Computed values

Calculations on SrGeH6 [Fm-3m] with r²SCAN yield an elastic constant C44 of 5.66 GPa, a Poisson's ratio (Hill average) of 0.306, a longitudinal speed of sound in a polycrystal of 4.578 km/s, a transverse speed of sound in a polycrystal of 2.419 km/s and an elastic Debye temperature of 317.6 K.

With MACE-MPA-0+D3(BJ) (machine-learned potential), we obtain for As2OS2 [C2/m] (remark: without LO-TO splitting) a top optical phonon of 586 cm⁻¹.

Calculations on GdAg2In [#123] (P4/mmm order with 67% unlike pairs) with r²SCAN (remark: doubtful: it includes the strain energy of another functional's geometry) yield an energy of formation of -0.20 eV per atom.

Calculations on CaTiN2 [#141] with r²SCAN yield a density of states within about 0.2 eV of the Fermi level of 0.029 states/eV per atom.

With LDA, we obtain for Cu10AlPt [#189] a density of states within about 0.4 eV of the Fermi level of 0.346 states/eV per atom.

Calculations on WS2 [#166] with r²SCAN+SOC yield a density of states within about 0.2 eV of the Fermi level of 0.359 states/eV per atom and a mean Fermi velocity of 4.388 10⁵ m/s.

Calculations on TaNbW6 [P4/mmm] (+3% biaxial strain in the (001) plane) with r²SCAN yield an energy relative to the unstrained cell of 46.73 meV/atom and a mean in-plane stress, positive in tension of 14.70 GPa.

With HISS+SOC, we obtain for CuWS4 [P2/c] (at 4 GPa) a volume of 17.7 Å³ per atom.